First-principles data

* MnCo4Ga3 [R-3m], (0001) in-plane biaxial strain of -2.4%: DFT-LDA N(E) within ~0.2 eV of E_F 0.541 states/eV per atom, DOS spin polarization near E_F 46.56 %, largest on-site spin moment 2.796 μB
* TaCu [Cmcm], lattice parameters set to TaIr values: BEEF-vdW N(E) within ~0.2 eV of E_F 1.241 states/eV per atom, Fermi-surface average of v_F 2.290 10⁵ m/s
* Sr2In2O5 [I-42m]: MACE-MPA-0 (machine-learned potential) (remark: without LO-TO splitting) highest Γ-point phonon frequency 592 1/cm
* CdPbN2 [I-42d]: LAK calculated band gap 0.0 eV
* NiPt3Al8 [Pm-3m]: BEEF-vdW calculated band gap 0.0 eV
* SnHfSi2O8 [Cmm2]: GGA-PBEsol mean atomic volume 10 A^3/atom
* Ga2Al3As5 [Cm]: HSE (remark: without LO-TO splitting) highest Γ-point phonon frequency 374 1/cm
* ZrNb4 [C2/m]: PET-OMat-S (machine-learned potential) (remark: without LO-TO splitting) highest Γ-point phonon frequency 175 1/cm